Simulation summary

Within ωB97M-V//ωB97X-D3(BJ), the gas-phase dissociation GeCl3(NEtMe) → GeCl2(NEtMe) + Cl (remark: not checked against measurements) is found to have a bond dissociation energy D_0 of 3.79 eV. Within B2GP-PLYP-D3(BJ)//ωB97X-D3(BJ), the dissociation of gaseous SiH₃(NiPr₂) into SiH₃ and NiPr₂ (remark: not checked against measurements) is found to have a bond dissociation energy D_0 of 3.73 eV. the gas-phase dissociation TiF4(NH3) → TiF3(NH3) + F was studied in PBE0-D3(BJ)//ωB97X-D3(BJ) (remark: not checked against measurements), where its bond dissociation energy D_0 equals 5.34 eV. Within ωB97M-V//ωB97X-D3(BJ), the reaction Ir(PF₃)(g) → Ir(g) + PF₃(g) (remark: not checked against measurements; includes a large, rough spin-orbit shift) is found to have a bond dissociation energy D_0 of 2.41 eV. the gas-phase dissociation AlMe2(NH2) → AlMe(NH2) + CH3 was studied in PBE0-D3(BJ)//ωB97X-D3(BJ) (remark: not checked against measurements), where its bond dissociation energy D_0 equals 3.43 eV. Within CCSD(T)//ωB97X-D3(BJ), the gas-phase dissociation HfFCl3 → HfCl3 + F (remark: not checked against measurements) is found to have a bond dissociation energy D_0 of 6.86 eV. the gas-phase dissociation iPrCpH → C7H9 (SMILES C[CH]C1=CC=CC1) + CH3 (parent molecule: 1-isopropylcyclopentadiene) was studied in CCSD(T)//ωB97X-D3(BJ) (remark: not checked against measurements), where its bond dissociation energy D_0 equals 2.93 eV. the gas-phase dissociation FeF(CO)4 → FeF(CO)3 + CO was studied in ωB97M-V//ωB97X-D3(BJ) (remark: not checked against measurements; a ground state's spin is unsure), where its bond dissociation energy D_0 equals 0.56 eV. the gas-phase dissociation ZnEt(NiPr2) → Zn(NiPr2) + C2H5 was studied in B2GP-PLYP-D3(BJ)//ωB97X-D3(BJ) (remark: not checked against measurements), where its bond dissociation energy D_0 equals 2.96 eV. Within ωB97M-V//ωB97X-D3(BJ), the gas-phase dissociation GaMe2(NEt2) → GaMe2 + NEt2 (remark: not checked against measurements) is found to have a bond dissociation energy D_0 of 3.36 eV. Within ωB97M-V//ωB97X-D3(BJ), the gas-phase dissociation BuPO3H2 → CH3CH2CH2CH2PO2OH + H (parent molecule: butylphosphonic acid) (remark: not checked against measurements) is found to have a bond dissociation energy D_0 of 4.85 eV. Within r²SCAN-D4//ωB97X-D3(BJ), the dissociation of gaseous Mo(CO)₄(PF₃) into Mo(CO)₃(PF₃) and CO (remark: not checked against measurements) is found to have a bond dissociation energy D_0 of 1.78 eV. the dissociation of InBr₂I into InBrI and Br in the gas phase was studied in PBE0-D3(BJ)//ωB97X-D3(BJ) (remark: not checked against measurements), where its bond dissociation energy D_0 equals 3.09 eV. Within r²SCAN-D4//ωB97X-D3(BJ), the reaction Mg(SH)(g) → Mg(g) + SH(g) (remark: not checked against measurements) is found to have a bond dissociation energy D_0 of 2.24 eV. Within CCSD(T)//ωB97X-D3(BJ), the gas-phase dissociation RhOCl2 → RhCl2 + O (remark: not checked against measurements; some of this molecule's thresholds have a large triples correction) is found to have a bond dissociation energy D_0 of 3.66 eV. Within PBE0-D3(BJ)//ωB97X-D3(BJ), the dissociation of gaseous GaF(NH₂) into GaF and NH₂ (remark: not checked against measurements) is found to have a bond dissociation energy D_0 of 1.22 eV. Within B2GP-PLYP-D3(BJ)//ωB97X-D3(BJ), the gas-phase dissociation GaBr3(NCMe) → GaBr2(NCMe) + Br (NCMe: acetonitrile) (remark: not checked against measurements) is found to have a bond dissociation energy D_0 of 3.81 eV. Within ωB97M-V//ωB97X-D3(BJ), the dissociation of gaseous WF₅(SH) into WF₅ and SH (remark: not checked against measurements) is found to have a bond dissociation energy D_0 of 2.16 eV. the dissociation of SiFCl₂Br into SiFClBr and Cl in the gas phase was studied in ωB97M-V//ωB97X-D3(BJ) (remark: not checked against measurements), where its bond dissociation energy D_0 equals 4.81 eV. the dissociation of SnCl₂I into SnClI and Cl in the gas phase was studied in PBE0-D3(BJ)//ωB97X-D3(BJ) (remark: not checked against measurements), where its bond dissociation energy D_0 equals 2.06 eV. Within r²SCAN-D4//ωB97X-D3(BJ), the gas-phase dissociation InMe2(iBu) → InMe2 + iBu (remark: not checked against measurements) is found to have a bond dissociation energy D_0 of 2.28 eV. Within r²SCAN-D4//ωB97X-D3(BJ), the dissociation of gaseous Co(CO)(NO)(PF₃) into Co(CO)(PF₃) and NO (remark: not checked against measurements; the double hybrid and the other functionals disagree) is found to have a bond dissociation energy D_0 of 2.67 eV. Within r²SCAN-D4//ωB97X-D3(BJ), the gas-phase dissociation YH2(NH2) → YH2 + NH2 (remark: not checked against measurements) is found to have a bond dissociation energy D_0 of 4.18 eV. the dissociation of ScOBr into ScO and Br in the gas phase was studied in ωB97M-V//ωB97X-D3(BJ) (remark: not checked against measurements), where its bond dissociation energy D_0 equals 4.16 eV.